{"compound": "an N dangling bond (backed by three Ga) with added F near the interface of Al2SiO5 on GaN(0001)", "system": "1.2 Å into the GaN from interface 2, the N face, (000-1), of GaN against Al2SiO5", "method": "HISS", "remark": "one site in one model; a metastable level in HSE06; a lower structure may be missing; the carrier is trapped on other atoms nearby; the same calculation in HSE06 missed its lab check", "E(+2/+1) − EV, with EV of GaN [eV]": 0.18, "E(+1/0) − EV, with EV of GaN [eV]": 1.22}